monoclinic Cr1 Cu1 F6 Rb1 (C2); r2SCAN+U; electron effective mass m_n* (density of states): 15 m_0; effective density of states in the conduction band at room temperature: 1.5e+21 cm^-3; CB1–CB2 separation within the CBM spin channel: 0.31 eV; hole density-of-states effective mass: 19 m_0; effective valence band density of states (300 K): 2.2e+21 cm^-3; VB1–VB2 splitting in the spin channel of the VBM: 0.05 eV
monoclinic Br8 Pb2 Tl1 Y1 (P2/m); r2SCAN+rVV10; electron effective mass m_n* (density of states): 1.8 m_0; effective density of states in the conduction band at room temperature: 6.2e+19 cm^-3; gap to the next-higher conduction band: 0.17 eV; hole mass: 1.0 m_0; hole density-of-states effective mass: 2.0 m_0; effective valence band density of states (300 K): 7.1e+19 cm^-3
monoclinic C3H5N2O4PZn (P2_1/c); r2SCAN+rVV10; electron effective mass m_n* (density of states): 1.9 m_0; effective density of states in the conduction band at room temperature: 6.6e+19 cm^-3; gap to the next-higher conduction band: 0.00 eV; hole mass: 3.2 m_0; hole density-of-states effective mass: 4.6 m_0; effective valence band density of states (300 K): 2.4e+20 cm^-3
monoclinic Mg2 Mo1 Nb2 O8 (C2/c); r2SCAN+U; electron effective mass m_n* (density of states): 7.7 m_0; effective density of states in the conduction band at room temperature: 5.4e+20 cm^-3; CB1–CB2 separation within the CBM spin channel: 0.00 eV; exchange splitting between the conduction band minima of the two spin channels: 0.12 eV; hole mass: 5.0 m_0; hole density-of-states effective mass: 3.5 m_0
orthorhombic F4 Rh1 (Cmmm); r2SCAN+rVV10; electron effective mass m_n* (density of states): 22 m_0; effective density of states in the conduction band at room temperature: 2.6e+21 cm^-3; CB1–CB2 separation within the CBM spin channel: 0.73 eV; hole mass: 5.0 m_0; hole density-of-states effective mass: 4.5 m_0; effective valence band density of states (300 K): 2.4e+20 cm^-3
Sr4BiI5 (C2/m); r2SCAN+rVV10; electron effective mass m_n* (density of states): 0.66 m_0; effective density of states in the conduction band at room temperature: 1.3e+19 cm^-3; gap to the next-higher conduction band: 0.59 eV; hole mass: 0.74 m_0; hole density-of-states effective mass: 1.6 m_0; effective valence band density of states (300 K): 4.9e+19 cm^-3
tetragonal F6 K2 Mg1 Mn1 (P4/mmm); r2SCAN+U; electron effective mass m_n* (density of states): 0.53 m_0; effective density of states in the conduction band at room temperature: 9.8e+18 cm^-3; CB1–CB2 separation within the CBM spin channel: 0.95 eV; hole mass: 7.0 m_0; hole density-of-states effective mass: 15 m_0; effective valence band density of states (300 K): 1.4e+21 cm^-3
monoclinic C10H8I2N2Pd (C2/c); r2SCAN+rVV10; electron effective mass m_n* (density of states): 5.5 m_0; effective density of states in the conduction band at room temperature: 3.2e+20 cm^-3; gap to the next-higher conduction band: 0.02 eV; hole mass: 4.1 m_0; hole density-of-states effective mass: 6.8 m_0; effective valence band density of states (300 K): 4.5e+20 cm^-3